With PET-MAD-S 1.6 (machine-learned potential), we obtain for GaAlInAs<sub>3</sub> (No. 8) a Debye temperature from elastic constants of 303.0 K.

With PBEsol, we obtain for Co<sub>2</sub>IrTa (No. 123) a Debye temperature from elastic constants of 457.1 K.

Calculations on GaB<sub>4</sub>As<sub>5</sub> (No. 8) with PET-OMAD-S (machine-learned potential) yield a Debye temperature from elastic constants of 528.4 K.

With LDA, we obtain for SiSn (P-6m2) a Debye temperature from elastic constants of 335.1 K.

Calculations on Ga<sub>2</sub>InSb<sub>2</sub>As (No. 44) with PET-MAD-S 1.6 (machine-learned potential) yield a Debye temperature from elastic constants of 245.5 K.

Calculations on 4H-Si (No. 194) with PBEsol yield a Debye temperature from elastic constants of 620.9 K. In the lab, Si (Fd-3m) shows a Debye temperature of 649 K (0 K, from elastic constants).

With r2SCAN, we obtain for CaSrTe<sub>2</sub> (No. 123) a Debye temperature from elastic constants of 232.4 K.

With PBE, we obtain for MgSnN2 (I-42d) a Debye temperature from elastic constants of 474.6 K.

Calculations on Ga<sub>4</sub>P<sub>3</sub>As (No. 6) with GFN1-xTB (tight binding) yield a Debye temperature from elastic constants of 346.0 K.

With PET-MAD-S 1.6 (machine-learned potential), we obtain for SnSi5Ge6 (C2) a Debye temperature from elastic constants of 370.2 K.

With MACE-MPA-0 (machine-learned potential), we obtain for In4AlP4As (Imm2) a Debye temperature from elastic constants of 293.8 K.

With MACE-MPA-0 (machine-learned potential), we obtain for SnCoLi<sub>2</sub>S<sub>4</sub> (No. 42) a Debye temperature from elastic constants of 275.8 K.

Calculations on BAl3Sb2As2 (Amm2) with PBE+D4 yield a Debye temperature from elastic constants of 352.4 K.

Calculations on Ni<sub>2</sub>Pd<sub>2</sub>GeSi<sub>3</sub> (No. 6) with PBEsol yield a Debye temperature from elastic constants of 422.9 K.

With PET-MAD-S 1.6 (machine-learned potential), we obtain for Al<sub>5</sub>PAs<sub>3</sub>Sb (No. 8) a Debye temperature from elastic constants of 376.5 K.

With PBEsol, we obtain for KNaSe (P4/nmm) a Debye temperature from elastic constants of 219.3 K.

With PET-OMat-S (machine-learned potential), we obtain for SnSi7 (Pm) a Debye temperature from elastic constants of 483.1 K.

With MACE-MPA-0 (machine-learned potential), we obtain for ZnMg<sub>3</sub>O<sub>4</sub> (No. 123) a Debye temperature from elastic constants of 736.0 K.

With PBEsol, we obtain for Sn<sub>3</sub>Ge<sub>3</sub>Si<sub>2</sub> (No. 25) (remark: doubtful) a Debye temperature from elastic constants of 291.1 K.

With PET-OMat-S (machine-learned potential), we obtain for Zn<sub>2</sub>Ti (No. 227) (starting from the Fd-3m phase) a Debye temperature from elastic constants of 418.3 K.

With PBEsol, we obtain for wurtzite CdTe (No. 186) a Debye temperature from elastic constants of 152.5 K. As measured, CdTe (F-43m) has a Debye temperature of 158 K.

Calculations on AlIn<sub>2</sub>P<sub>2</sub>Sb (No. 44) with PET-MAD-S 1.6 (machine-learned potential) yield a Debye temperature from elastic constants of 278.3 K.

With PBEsol, we obtain for Cd3Be3SSe5 (P3m1) a Debye temperature from elastic constants of 257.9 K.

Calculations on AlBiSc<sub>2</sub>O<sub>6</sub> (No. 146) with PBE yield a Debye temperature from elastic constants of 484.3 K.